Computed values

r²SCAN on PBEsol geometries gives randomly distributed O_C substitutional defects in hexagonal tungsten carbide (P-6m2, hexagonal) (2.9 per 100 lattice sites, or 6% of the C sites) an approx. W share of PDOS(EF) of 98 %, an approx. C share of PDOS(EF) of 1 % and an approx. O share of PDOS(EF) of 0.0 %. r²SCAN+rVV10//rev-vdW-DF2 predicts that the reaction Mo(acac)* → Mo* + acac* on Mo(321) (acac: acetylacetonate) (remark: this method puts whole depositions too far uphill) has a ΔE of reaction with adsorbates at infinite separation of 0.05 eV. r²SCAN-D4//PBE0-D3(BJ) predicts that the gas-phase reaction TiCl4(OMe2) → TiCl4 + Me2O (remark: not checked against measurements) has a bond dissociation enthalpy (BDE) at 298 K of 35.8 kJ/mol. r²SCAN ΔSCF on r²SCAN+rVV10 geometries gives a surface F atom (bonded to Si, and to Zr of the adsorbate; level with the adsorbate-free surface's top heavy atom) beside intact adsorbed ZrCl4 on α-cristobalite SiO2(101) with 4.9 F per nm² (coverage 0.61 per nm²) (remark: its lab check passed, but had no case like this) a BE(F 1s) relative to E_vac of the surface prior to adsorption (single-line experimental calibration) of 693.72 eV. r²SCAN+rVV10 gives a Hf atom (bonded to O and 11 C, and to O of the surface) of intact adsorbed Hf(MeCp)2Me(OMe) on hydroxylated (-111) surface of monoclinic HfO2 with 2.3 terminal and 2.3 bridging OH groups per nm² (coverage 0.76 per nm²) a Hf–O bond length of 2.21 Å, a distance from Hf to its nearest bonded C neighbour of 2.27 Å, a d_max(Hf–C) of 2.63 Å, a r(Hf_ads–O_surf) of 2.62 Å and a perpendicular height above the outermost heavy atom of the adsorbate-free substrate of 2.0 Å. r²SCAN+rVV10 with PBEsol's Born charges and ε∞ gives beryllium-doped TiO2 anatase (1 Be in place of titanium and 1 vacant oxygen site in 12 formula units) (lowest arrangement found, stress-free, space group Cm, the ideal anatase cell's axes a ≤ b, single domain at 0 K and fixed strain) (remark: this method missed its lab check) a mean static relative permittivity of 34.5, a static dielectric constant along a of 44.2, a static dielectric constant along b of 35.8 and a static dielectric constant along c of 23.4. ωB97M-V//r²SCAN+rVV10 gives Sn(acac)2 on hydroxylated α-Al2O3(0001) (15.3 bridging OH/nm²) (coverage 0.73 per nm², intact) (remark: not checked against measurements) an adsorption energy, defined as E(adsorbate/surface) − E(surface) − E(free adsorbate) of -1.52 eV. r²SCAN-D4//ωB97X-D3(BJ) gives the gas-phase dissociative ionization e⁻ + CCl2BrI → CCl2Br⁺ + I + 2 e⁻ a thermochemical threshold at 0 K of 9.37 eV. DFT-LDA gives orthorhombic Pca2_1 HfO2 with La and Al on 6.25% and 6.25% of the cation sites and compensating V_O on 3.12% of the O sites (stress-free, one quasi-random Hf28La2Al2O62 cell, lowest unconstrained path found for polarization reversal in 32 formula units) (remark: not checked against measurements; the polar phase is strongly distorted; the path passes a structure below both polar states) an energy barrier for polarization reversal of 13.4 meV per formula unit. rev-vdW-DF2 gives Hhfac adsorbed on Ir(111) (Hhfac: hexafluoroacetylacetone (enol)) a minimum bond length from adsorbed-species oxygen to surface iridium of 2.05 Å, a minimum bond length from adsorbed-species carbon to surface iridium of 2.13 Å, a longest oxygen-carbon bond length in the adsorbate of 1.41 Å, a maximum C–C bond distance in the adsorbate of 1.53 Å and a longest carbon-fluorine bond length in the adsorbate of 1.36 Å. harmonic transition-state theory on rev-vdW-DF2 predicts that the formation of surface-bound ethylcyclopentadienyl and SiCl from adsorbed cyclo[C(CH2CH3)(SiCl)CHCHCHCH] on the Si termination of CoSi2(111) (remark: this method missed its lab check on barriers) has a log10(k1/s⁻¹), forward step, T = 200 °C of 4.8, a log10(k1/s⁻¹), forward step, T = 300 °C of 6.5, a log10(k1/s⁻¹), forward step, T = 400 °C of 7.7 and a 300 °C reverse rate constant per site at unit coverages, log10(k/s⁻¹) of 3.7. r²SCAN + spin-orbit coupling gives OsO2 (Pa-3) (r2SCAN structure) a vF (Fermi-surface average) of 2.01 ×10⁵ m/s. PBEsol ΔSCF on r²SCAN+rVV10 geometries predicts that a surface Ga atom (bonded to H and 3 O; 1.8 Å below the adsorbate-free surface's top heavy atom) beside reacted SiH4 (split into SiH3 (on O) and H (on Ga)) on bare non-crystalline InGaZnO4 (coverage 0.86 per nm²) (remark: its lab check passed, but had no case like this; one small patch, and a learned potential made the glass; other products may be lower) has a XPS chemical shift of Ga 2p3/2 from the substrate component of 0.05 eV. r²SCAN ΔSCF on HSE06 geometries gives a Si atom (bonded to 4 N at 1.73 to 1.74 Å; 2.6 Å into the amorphous Si3N4 from the interface) in a stack of Si3N4 with an overlayer of SiO2 (remark: atoms' shifts narrowly missed their lab check; one small model of the interface; the frozen core made Si's shifts 12% too large in test molecules) a Si 2p BE shift (reference: mean peak position inside the amorphous Si3N4 film) of 0.16 eV. DFT (r2SCAN) predicts that gallium-doped wurtzite Al0.75Sc0.25N (8.33% of cation sites) ((0001) film at 0% biaxial strain, one quasi-random Al32Sc12Ga4N48 cell) (remark: the same calculation in r2SCAN+rVV10 missed its lab check) has an electronic dielectric constant in the basal plane of 4.86 and an ion-clamped dielectric constant parallel to c of 5.07. transition-state theory on rev-vdW-DF2//r²SCAN+rVV10 predicts that the reaction Ge-H* + SiH3Cl → Ge-SiH2Cl* + H2 on Ge(100)-(2×1) with two H per dimer, one on each dimer atom (1.28 nm² cell, gas at 10 Pa) (remark: this method missed its lab check on sticking probabilities; with estimated vibrations) has a log10 k_fwd (k_fwd in s⁻¹, adsorbed reactant) at 250 °C of -5.2. ωB97M-V/C-PCM//B3LYP-D4 gives the hydrolysis of the Ge-Ge bond in Ge(GeH3)2F-GeH3 (a cluster model of germanium) in aqueous solution (3 further explicit waters, in pure water, direct path with no adduct) (remark: this method missed its lab check; a lower path may exist; ωB97M-V's barriers for Ge and SiGe are far above those from measured etch rates) an effective activation Gibbs energy at 25 °C (maximum rise above the lowest preceding minimum, reactants included) of 162.6 kJ/mol and a decadic logarithm of the Eyring–Polanyi rate per bond in s⁻¹ at 25 °C in neat water of -15.7. DFT (r2SCAN) predicts that Zn-doped Σ7 (321)[-111] symmetric tilt grain boundary in fcc Cu (substituting for Cu 1.8 Å from the boundary plane, one solute atom per 0.96 nm²) (remark: this method missed its lab check) has an E_seg vs. substitutional solute in bulk Cu (E_seg < 0: segregation favored) of -0.07 eV. DFT (r2SCAN) gives an isolated [001] wire in vacuum, 0.48 nm in diameter, of tetragonal copper dialuminide (I4/mcm, tetragonal) (6 atoms per repeat, as Al4Cu2) an average bond length change upon relaxation from the ideal cut of -4.0 % and a greatest width of the nanowire between atomic centres of 3.5 Å. B3LYP-D4/C-PCM predicts that the aqueous cleavage of the Si-Si bond of SiH2-Si on an edge of a ten-atom cage cut from silicon and capped with H, as on a (100) face (a cluster model of silicon) by OH⁻ (3 further explicit waters, etchant at 1 mol/L, associative path) (remark: this method missed its lab check) has a ΔG at 25 °C from the lower to the upper of the two points defining the ωB97M-V barrier of 65.1 kJ/mol. DFT (r2SCAN) gives a vacancy of Hf next to interstitial H in HfZrO4 (Pc) (polar orthorhombic phase, Hf and Zr in alternate (001) planes, charge -3, atom: O with 1 H at 0.97 Å, 1 Hf at 2.14 Å and 1 Zr at 2.18 Å, 1.0 Å from the defect) a ground-state Bader charge of O of -1.37 e and a Δq_Bader(O) relative to the pristine bulk of -0.05 e. DFT (PBEsol) predicts that the Σ57 (558)[1-10] symmetric tilt boundary of a bcc tungsten bicrystal (remark: the same calculation in r2SCAN missed its lab check) has a grain boundary energy per unit area of 2.185 J/m^2. scalar-relativistic r²SCAN gives an isolated pair of neutral B and Ba atoms (lowest electronic state found, positive if the Ba end is positive) an electric dipole moment at an internuclear distance of 0.45 Å of 3.23 D, an electric dipole moment at an internuclear distance of 0.5 Å of 2.99 D, an electric dipole moment at an internuclear distance of 0.6 Å of 0.56 D, an electric dipole moment at an internuclear distance of 0.7 Å of -0.88 D, an electric dipole moment at an internuclear distance of 0.8 Å of 0.22 D and an electric dipole moment at an internuclear distance of 0.9 Å of 0.85 D. DFT (r2SCAN) predicts that the 13 O atoms (those within 4 Å of the defect) at an O vacancy holding one H (charge -1; as H on metal; the missing O was bonded to 3 In and 1 Zn; nearest metals Zn at 1.9 Å, In at 2.2 Å, In at 2.2 Å, In at 2.8 Å and Zn at 3.5 Å) in amorphous oxide with a metal composition of In:Ga:Zn = 2:1:1 (remark: not checked against measurements; a learned potential made the glass; it may ionize in a larger cell; metals trap two of the electrons, and in HSE06 such forms are almost never as stable as charge +1; without the cell's charged background, about 0.2 eV higher per unit of positive charge) has a mean initial-state O 1s core-level shift (CLS) in binding energy vs. the same atoms without the defect of -0.01 eV.